Calculated properties

1. PbGeS2 (R-3m): DFT-HSE06 calculated E_gap 0.48 eV
2. SrRuN (P4_2/mmc, #131): r2SCAN+rVV10 (remark: the magnetic order is undecided) magnetization M 0.00 μB per atom
3. GaTeCl (P3m1): HSE06+D3 calculated minimum direct band gap 2.83 eV, ρ 4.32 g/cm^3, decomposition energy ΔEd (compound minus competing phases) 38 meV/atom [experiment: GaTeCl (phase not stated): density 4.17 g/cm³]
4. LiRu2Rh2 (R3m, #160): DFT-r2SCAN calculated E_gap 0.00 eV
5. W2PSe4Cl3 (R3, #146): G0W0@r2SCAN, before the exciton one-shot GW bandgap before subtracting the exciton binding energy 2.08 eV
6. OsBeSi (Pnma, #62): a learned potential, on a structure that the potential relaxed and DFT didn't mean atomic volume of the structure optimised with a machine-learned potential and not with DFT 11.64 Å3/atom, MLIP formation energy (MLIP-relaxed structure, no DFT relaxation) -0.383 eV/atom, energy relative to competing phases from a machine-learning potential, on a geometry optimized with the potential but not with DFT 97 meV/atom
7. PbGaI5 (P4/n, #85): DFT-r2SCAN ρ 4.83 g/cm^3, decomposition energy ΔEd (compound minus competing phases) 31 meV/atom, crystal binding energy relative to isolated atoms 2.34 eV/atom
8. NaSrP (P-62m, #189): DFT-HSE06 calculated E_gap 2.00 eV
9. ThNi2P2 (I4/mmm, #139): DFT-r2SCAN formation enthalpy -1.04 eV/atom
10. Th2SbN2 (I4/mmm, #139): DFT-r2SCAN ρ 8.94 g/cm^3, decomposition energy ΔEd (compound minus competing phases) -28 meV/atom, crystal binding energy relative to isolated atoms 6.55 eV/atom, D(EF) 0.18 per eV per atom [experiment: density 9.17 g/cm³ (U2N2Sb type, X-ray density)]
11. AlB4O6N (P6_3mc, #186): DFT-r2SCAN ρ 3.31 g/cm^3, crystal binding energy relative to isolated atoms 6.72 eV/atom
12. BaMgBiH (P3m1, #156): G0W0 with spin-orbit coupling calculated E_gap 1.94 eV
13. KAl(SeO4)2 (P-3): DFT-r2SCAN (remark: with a line 80% as strong at 330 cm⁻¹) frequency of the most intense Raman mode in the 120–400 cm⁻¹ range 361 1/cm
14. Ti3O4 (I4/mmm, #139): DFT-r2SCAN formation enthalpy -3.02 eV/atom
15. Rb2TeI2Cl4 (I4/m, #87): r2SCAN+rVV10 formation enthalpy -1.32 eV/atom
16. CaMgPt (Pnma, #62): DFT-r2SCAN ρ 6.64 g/cm^3, decomposition energy ΔEd (compound minus competing phases) -48 meV/atom, crystal binding energy relative to isolated atoms 4.03 eV/atom, D(EF) 0.34 per eV per atom
17. CsZnSb2 (P2_1/c, #14): DFT-HSE06 calculated E_gap 0.70 eV
18. antimonselite (antimony selenide): r2SCAN+rVV10 conduction-band density of states effective mass 1.47 m_0, smallest principal value of the conduction-band effective mass tensor 0.16 m_0, maximum directional electron effective mass 6.54 m_0, splitting between the lowest and next conduction bands at the conduction band minimum 0.06 eV, hole density-of-states effective mass 2.81 m_0, mh* along the lightest direction 0.53 m_0 [experiment: electron mass 2.2 m_e]
19. TiSnO3 (P-31m, #162): DFT-r2SCAN ρ 3.25 g/cm^3, decomposition energy ΔEd (compound minus competing phases) 19 meV/atom, crystal binding energy relative to isolated atoms 5.83 eV/atom
20. SrZnSi (P6_3/mmc, #194): r2SCAN+rVV10 calculated E_gap 0.00 eV
21. ScMoO4 (C2/m, #12): DFT-HSE06 calculated minimum direct band gap 1.99 eV
22. Ba2ZnGeSi2 (Imm2): r2SCAN+rVV10 atomic volume 26.0 Å3/atom
23. ordered LiMg0.5Hg0.5 (Fm-3m, #225): DFT-r2SCAN formation enthalpy -0.26 eV/atom
24. Li2PtP (R3m, #160): DFT-r2SCAN formation enthalpy -0.81 eV/atom